Computed values

GaNbO₄ [C2/m] (+1.5% biaxial strain in the (001) plane, other dimensions held) was studied in PBEsol, where its frequency of the lowest Γ-point optical mode (negative values denote imaginary frequencies) equals 98.86 cm⁻¹, its one-third of the trace of the high-frequency dielectric tensor equals 4.617 and its directionally averaged long-wavelength refractive index equals 2.149.

Hf4ZrCu [P4/mmm] was studied in PBEsol, where its frequency of the lowest Γ-point optical mode (negative values denote imaginary frequencies) equals 47.74 cm⁻¹, its e-ph resistivity at 300 K (I ∥ ab) equals 47.48 μΩ-cm, its ρ_ph(300 K) along c equals 97.32 μΩ-cm, its λ_ep equals 0.756 and its electron mean free path at 300 K equals 2.358 nm.

Within HSE06, Sr₆Ca₂N₄Se [R3m] (+1.6% biaxial strain in the (0001) plane, other dimensions held) is found to have a frequency of the lowest Γ-point optical mode (negative values denote imaginary frequencies) of 62.91 cm⁻¹.

RbBeP [P-6m2] was studied in r²SCAN, where its frequency of the lowest Γ-point optical mode (negative values denote imaginary frequencies) equals 106.6 cm⁻¹, its average lattice thermal conductivity at 300 K equals 13.71 W/(m K), its in-plane (⊥ c) lattice thermal conductivity at 300 K equals 17.80 W/(m K), its c-axis phonon thermal conductivity κ_ph at T = 300 K equals 5.531 W/(m K) and its average κ_L at 300 K (isotopically pure) equals 13.75 W/(m K).

Au2SiSe3 [Cc] was studied in r²SCAN, where its frequency of the lowest Γ-point optical mode (negative values denote imaginary frequencies) equals 32.29 cm⁻¹.

TaWMo₂S₈ [P3m1] (+0.5% biaxial strain in the (0001) plane) was studied in r²SCAN+D3(BJ), where its frequency of the lowest Γ-point optical mode (negative values denote imaginary frequencies) equals 18.05 cm⁻¹.

rock-salt GaTe [Fm-3m] (-3% uniaxial strain along [111]) was studied in PBEsol, where its frequency of the lowest Γ-point optical mode (negative values denote imaginary frequencies) equals 89.64 cm⁻¹.

HfPtNiIn [F-43m] was studied in PBEsol, where its frequency of the lowest Γ-point optical mode (negative values denote imaginary frequencies) equals 74.01 cm⁻¹.